| Crystal | Symmetry | System | Functional | Result |
|---|---|---|---|---|
| AgGaGeSiP4 | I-4 | - | r2SCAN+rVV10 | shear modulus 51 GPa; Young's modulus 129 GPa |
| lithium nickel rhodium antimonide (LiNiRhSb) | P4/nmm, no. 129 | (101) face, non-spin-polarized | DFT-r2SCAN | surface energy 1.16 J/m² |
| LaLu3Pd2 intermetallic | P4/mmm, no. 123 | (110) face | DFT-r2SCAN | surface energy 1.03 J/m² |
| AgCrVO3F3 | P212121, no. 19 | temperature: 300 | Boltzmann equation in PET-OMat, on a structure that the potential relaxed and DFT didn't | mean lattice thermal conductivity at 300 K by the Boltzmann equation in a learned potential 0.99 W/(m K); lattice thermal conductivity in its best direction at 300 K by the Boltzmann equation in a learned potential 1.12 W/(m K); lattice thermal conductivity in its worst direction at 300 K by the Boltzmann equation in a learned potential 0.85 W/(m K); ratio of the best direction's lattice thermal conductivity to the worst's at 300 K by the Boltzmann equation in a learned potential 1.32; mean lattice thermal conductivity with one isotope of each element at 300 K by the Boltzmann equation in a learned potential 0.99 W/(m K); mean width of the phonons, as a share of their frequency, at 300 K by the Boltzmann equation in a learned potential 5.55 % |
| CaGa6As6 | R-3m | - | DFT-r2SCAN | formation energy -0.54 eV per atom |
| Be2TeSe | I-42d | (102) surface | DFT-r2SCAN | ionization potential 5.83 eV |
| scandium tantalum oxide (ScTa3O6) | P-62m, no. 189 | - | DFT-r2SCAN | bulk modulus 189 GPa |
| CdBi4 | R-3m | - | r2SCAN+rVV10 | density 9.80 g/cm³; energy above competing phases 70 meV/atom; cohesive energy 2.23 eV/atom; states at Fermi level 0.44 per eV per atom |